DFT results

Ta2WSi6 (space group C222) was studied in GGA-PBEsol, where its formation energy per atom equals -0.51 eV atom⁻¹. WMoGeSi3 (space group P4mm) (-2% biaxial strain in the (001) plane) was studied in r²SCAN, where its out-of-plane strain ε_⊥ for the (001) orientation equals 0.806 %. Within GGA-PBE, raspite (PbWO4) (space group P21/c) (+1% uniaxial strain along [100], other dimensions held) is found to have a mean NN distance of 1.943 Å, a d_min(W–first shell) of 1.790 Å and a largest W–ligand distance in the first coordination shell of 2.277 Å. CdPbSSe (space group #160) was studied in DFT-LDA, where its formation energy per atom equals -0.44 eV atom⁻¹. Within RPBE, PtCd3Se3Te (space group P4/mmm) (remark: doubtful) is found to have a density of states within about 0.2 eV of the Fermi energy of 0.285 states/eV per atom. NbMoS2Se2 (space group #156) was studied in PBE+D3(BJ), where its mean atomic volume equals 19.1 Å³/atom. Within DFT-LDA, K3Cl2I (space group P-6m2) (at 6 GPa) is found to have a minimum optical phonon frequency ω_min at the Γ point (imaginary modes negative) of 79.17 cm^-1 and an average ε_∞ of 3.092. B5AlN6 (space group #146) (under uniaxial strain of -1% in the [0001] direction) was studied in GGA-PBE, where its average lateral strain equals 0.133 %. PbHgF3 (space group R3c) was studied in GGA-PBEsol, where its mean atomic volume equals 17.2 Å³/atom. Within GGA-PBEsol, TiNbN2 (space group #25) is found to have a minimum optical phonon frequency ω_min at the Γ point (imaginary modes negative) of 222.6 cm^-1. Within SevenNet-l3i5 (machine-learned potential), Ti2NbCAs2 (space group #156) is found to have a bulk modulus K of 145 GPa. As measured, AgGaSe2 (I-42d) has a band gap of 1.8 eV (chalcopyrite, 298 K). chalcopyrite AgGaSe2 was studied in HSE06@PBE, where its theoretical bandgap energy equals 1.31 eV. K2RuCl3Br3 (space group #160) ((0001) plane strained biaxially by +3%) was studied in revPBE, where its density of states within about 0.2 eV of the Fermi energy equals 0.667 states/eV per atom, its near-E_F spin polarization equals -99.99 % and its largest atomic spin magnetic moment equals 1.446 μ_B. ordered Cd0.5Hg0.5Te (space group #156) (+1.8% shear deformation between [11-20] and [1-100]) was studied in GGA-PBE, where its mean NN distance equals 2.871 Å, its d_min(Hg–first shell) equals 2.873 Å and its largest Hg–ligand distance in the first coordination shell equals 2.888 Å. Within HSE, Cu2Al2SbPCl2 (space group #5) ((100) plane strained biaxially by -0.8%) is found to have a theoretical bandgap energy of 1.97 eV. Ca3Cu2O4Cl2 (space group #139) was studied in DFT-LDA, where its formation energy per atom equals -2.40 eV atom⁻¹.